With LDA, we obtain for cubic gallium mononitride (+1.6% strain along the [110] axis, no transverse cell relaxation) a direction-averaged hole mass mh (harmonic mean) of 0.356 mₑ, an E_strained − E_unstrained of 3.117 meV atom⁻¹ and an applied uniaxial stress (σ > 0 for tension) of 5.976 GPa. In experiments on unstrained GaN (hexagonal, P63mc), the hole mass is 0.8 m_e (300 K).
With rVV10, we obtain for C6H20Cl2N2O10 (C2/c) (at 1.5 GPa) a maximum distance from Cl to its first-shell neighbors of 1.484 Å and a volume strain εV of -5.720 %.
With B1WC, we obtain for ZrSnTe4 (Cmc21, No. 36) (+1.5% [010] uniaxial strain) a theoretical VBM–CBM gap of 0.90 eV.
Calculations on CClN (I4mm, No. 107) with rVV10 yield a C11 of 6.37 GPa, a C12 of 8.24 GPa, a C13 of 1.46 GPa, a C33 of 63.47 GPa and a C44 of -1.43 GPa.